{"formula": "LiCu₂AlS₄", "sg": "I4̄", "xc": "r2SCAN, from the optical spectrum", "plasma energy of the free electrons [eV]": 2.47}
{"formula": "BaLaC₄", "sg": "I4₁/amd", "xc": "r2SCAN", "least plasma energy over polarisations [eV]": 3.05, "ratio of the second-greatest to the greatest of the three principal plasma energies": 1, "share of sunlight that a flat surface absorbs [%]": 55, "transmittance of daylight through a film 200 nm thick [%]": 15, "plasmonic quality −ε1/ε2 at 555 nm": 0.00, "reflectance at 555 nm [%]": 7}
{"formula": "MnRuSn", "sg": "Pnma", "case": "(010) surface", "xc": "r2SCAN", "surface energy [J/m²]": 1.2}
{"formula": "Li₂Nb₄O₁₁", "sg": "R3̄c", "xc": "HSE06", "theoretical band gap [eV]": 4.2}
{"formula": "Zr₃O₂", "sg": "R3̄c", "xc": "linear response in r2SCAN", "electron-phonon coupling λ": 0.18}
{"formula": "ZrTiN₂", "sg": "I4₁/amd", "case": "spin-orbit: if heavy", "xc": "isotropic Eliashberg theory in r2SCAN", "superconducting temperature by isotropic Eliashberg theory [K]": 16.6}
{"formula": "CuGaGe2P4", "sg": "I-42m", "case": "(111) surface", "xc": "r2SCAN", "remark": "may be polar", "surface energy [J/m²]": 1.0}
{"formula": "SrAg₆Al₄Ge₂O₁₂", "sg": "Cm", "xc": "r2SCAN", "least plasma energy over polarisations [eV]": 0.01, "ratio of the second-greatest to the greatest of the three principal plasma energies": 1, "share of sunlight that a flat surface absorbs [%]": 51, "transmittance of daylight through a film 10 nm thick [%]": 98, "plasmonic quality −ε1/ε2 at 633 nm": 0.00, "reflectance at 633 nm [%]": 59}
{"formula": "PtSnS₄", "sg": "P2/m", "xc": "HSE06+D3", "volume [Å³ per atom]": 20}
{"formula": "HfTi₂AlB₈", "sg": "P6/mmm", "xc": "r2SCAN", "bulk modulus [GPa]": 236}
{"formula": "BeZrN2", "sg": "I-42d", "xc": "r2SCAN", "volume [Å³ per atom]": 10}
{"formula": "Sc₆ZrN₇", "sg": "R3̄m", "xc": "r2SCAN", "volume [Å³ per atom]": 11}
{"formula": "ZnGa₄ON₄", "sg": "P6₃mc", "xc": "r2SCAN", "lattice thermal conductivity in its best direction at 300 K by the Boltzmann equation in r2SCAN [W/(m K)]": 88.05}
{"formula": "lutetium titanate", "sg": "C2/m", "xc": "HSE06", "net moment [μB per atom]": 0.0}
{"formula": "LiCrGe₂O₆", "sg": "R3̄", "xc": "r2SCAN+U", "energy of formation [eV per atom]": -2.1}
{"formula": "disilicon dinitride oxide", "sg": "Cmc2₁", "xc": "r2SCAN, averaged at 300 K, over all directions", "mean hole mass [mₑ]": 2.93}
{"formula": "Y(O₂)F", "sg": "P6̄m2", "xc": "r2SCAN+rVV10", "volume [Å³ per atom]": 14}
{"formula": "NaPdAl₄As₂", "sg": "R3̄m", "xc": "r2SCAN", "bulk modulus [GPa]": 59}
{"formula": "lithium vanadium disulfide", "sg": "C2/m", "xc": "r2SCAN+rVV10 with independent particles and HSE06's gap, at long wavelengths", "long-wave birefringence by independent particles": 0.588, "long-wave refractive index by independent particles": 2.95}
{"formula": "NaGa₃SnP₄", "sg": "P3m1", "xc": "r2SCAN+rVV10", "net moment [μB per atom]": 0.0}
{"formula": "Sr₃LaGe₄O₁₂", "sg": "Im3̄m", "xc": "r2SCAN+rVV10", "volume [Å³ per atom]": 11}
{"formula": "tantalum oxytriiodide", "sg": "P2₁/m", "case": "element: O", "xc": "the Bethe-Salpeter equation for an X-ray absorption spectrum (on r2SCAN's bands)", "cross-section at the first peak of the O K edge by the Bethe-Salpeter equation [Mb]": 3.50}
{"formula": "Cu2SiTe3", "sg": "Cmc21", "xc": "r2SCAN+rVV10", "energy of formation [eV per atom]": -0.1}
{"formula": "Li₂HgSiTe₄", "sg": "I4̄2m", "case": "temperature: 300", "xc": "r2SCAN+rVV10", "lattice thermal conductivity in its best direction at 300 K by the Boltzmann equation in r2SCAN [W/(m K)]": 1.59, "mean lattice thermal conductivity with one isotope of each element at 300 K by the Boltzmann equation in r2SCAN [W/(m K)]": 1.44, "share of the heat-carrying phonons' scattering that is by four-phonon collisions at 300 K by the Boltzmann equation in r2SCAN [%]": 25.3, "free path beyond which half of the heat is carried at 300 K by the Boltzmann equation in r2SCAN [nm]": 12.1, "lattice thermal conductivity along a at 300 K by the Boltzmann equation in r2SCAN [W/(m K)]": 1.59, "lattice thermal conductivity along b at 300 K by the Boltzmann equation in r2SCAN [W/(m K)]": 1.59}
{"formula": "Mg₂ZnN₂", "sg": "P6₃/mmc", "xc": "r2SCAN", "density [g/cm³]": 3.88, "energy above competing phases [meV/atom]": 9, "cohesive energy [eV/atom]": 3.56}
{"formula": "Be2(NH3)B2N2F4", "sg": "P1", "xc": "TASK", "theoretical excess of the least direct gap over the band gap in TASK [eV]": 0.66}
{"formula": "Mg₂Zr₂(TeO₆)(BO₃)₂", "sg": "C2", "case": "(103̄) surface", "xc": "r2SCAN", "surface energy [J/m²]": 1.3}
{"formula": "MgNi₃O₇", "sg": "R3̄", "case": "temperature: 300", "xc": "Boltzmann equation in the hybrid HSE06", "mean lattice thermal conductivity at 300 K by the Boltzmann equation in HSE06 [W/(m K)]": 45.39, "lattice thermal conductivity in its worst direction at 300 K by the Boltzmann equation in HSE06 [W/(m K)]": 10.39, "ratio of the best direction's lattice thermal conductivity to the worst's at 300 K by the Boltzmann equation in HSE06": 6.05, "mean width of the phonons, as a share of their frequency, at 300 K by the Boltzmann equation in HSE06 [%]": 0.51}
{"formula": "Li2GaAlSi2", "sg": "P-4m2", "case": "(101) surface", "xc": "r2SCAN", "remark": "may be polar", "surface energy [J/m²]": 1.0}
{"formula": "spinel zinc cobaltite", "case": "temperature: 300", "xc": "HSE06", "lattice thermal conductivity along c at 300 K by the Boltzmann equation in HSE06 [W/(m K)]": 65.35}
{"formula": "RbK₂Na₆Bi₃", "sg": "P3̄m1", "xc": "r2SCAN+rVV10", "shear modulus [GPa]": 14, "Young's modulus [GPa]": 34}
{"formula": "Ba₆Ga₂N₆HI", "sg": "Pm", "xc": "r2SCAN", "net moment [μB per atom]": 0.0}